First-principles data

Crystal, Space group, System, Theory, Remark, Theoretical minimum direct band gap [eV], lab value
K4SrSe2F2, P4/mmm, -, LDA (VWN), -, 1.148, -
KBiZr2O6, P4/mmm, -, GGA-PBE, -, 2.561, -
LiScCoH5, P4/nmm, -1.5% isotropic strain within the (001) plane, HSE, "doubtful: the step to a band edge, which was taken from another method's bands, may not hold here", 1.356, -
ordered WTe1.75S0.25, Cm, -, GGA-PBE, -, 0.808, -
ordered Ga0.5Al0.5N, P3m1, -0.75% isotropic strain within the (0001) plane, GGA-PBE, -, 2.727, -
BiSb3S2Te4, R3m, "+2.4% biaxial strain in the (001) plane, other dimensions held", PBE+D3(BJ), doubtful: the gap is so narrow that the bands may be crossed or inverted, 0.020, -
BiSbSTe2, Cm, -, HSE06@PBE, -, 0.413, -
MgCdCl4, -, "sheet, -2% uniaxial strain in its plane, at right angles to a shortest lattice vector", HSE06@PBE, -, 5.794, -
ScAl2N3, P6_3mc, -, HSEsol, -, 4.487, -
ordered CdS0.5Se0.5, P4/mmm, "under uniaxial strain of +1.6% in the [001] direction, other dimensions fixed", HSEsol, -, 1.401, -
CsBr, Fm-3m, lattice parameters set to CsI values, HSE06@PBE, -, 5.140, unstrained CsBr (Pm-3m): band gap 7.3 eV
Ga2AlAs3, P3m1, -, HSE, -, 1.612, -
Ba2PCl, R-3m, +1.6% uniaxial strain along [11-20], HSE06@PBE, -, 1.820, -
InGaSTe, Pm, +0.8% isotropic strain within the (001) plane, r²SCAN, -, 1.357, -
MgZnGe2O6, R3, -, HSE06@PBE, -, 4.983, -
As2Se3, -, sheet, HSE06@PBE, -, 1.637, -